Simulation summary

CoCeGe3 (I4mm)
functional: DFT (r2SCAN)
D_calc: 7.66 g cm⁻³
ΔE vs. competing phases: -29 meV/atom
E_coh per atom: 4.61 eV atom⁻¹
density of states at the Fermi level: 0.43 per eV per atom

Al2NbTi3 (P-3m1), (11-20) slab
functional: RPBE
energy of chlorine adsorption with the revised Perdew–Burke–Ernzerhof (RPBE) functional: -2.382 eV

MgGd2BaO5 (Immm)
functional: DFT (r2SCAN)
calculated VBM–CBM gap: 3.29 eV

ordered Hf0.75Ti0.25N (R-3m)
functional: DFT (r2SCAN)
E_f: -1.88 eV atom⁻¹

GaCd2CuSe4 (I-42m)
functional: HSE06+D3
calculated smallest valence-to-conduction band separation at the same k-point: 1.47 eV
calculated energy gap including spin-orbit interaction: 1.38 eV
D_calc: 5.75 g cm⁻³
ΔE vs. competing phases: 19 meV/atom

Ni6Sc3Ge2 (Im-3m)
functional: r2SCAN+rVV10
D_calc: 6.89 g cm⁻³
ΔE vs. competing phases: 20 meV/atom
E_coh per atom: 5.17 eV atom⁻¹
density of states at the Fermi level: 0.54 per eV per atom

Cu3SbS3 (P212121), (021) slab
functional: DFT (r2SCAN)
E_vac − E_VBM: 4.87 eV

GaGd3O6 (Cmc21)
functional: HSE06, on the structure from r2SCAN, of the electrons alone, at long wavelengths
optical birefringence: 0.032
refr. index: 1.951